Computed values

compound	theory	remark	energy barrier for migration along [1-10] of the pair formed by Al on a Rh site and a Rh vacancy [eV]	energy barrier for migration along [11-2] of the pair formed by Al on a Rh site and a Rh vacancy [eV]
grain boundary diffusion of Al along the Σ3(111)[1-10] symmetric tilt boundary of fcc Rh	r2SCAN meta-GGA	this method missed its lab check	1.71	1.71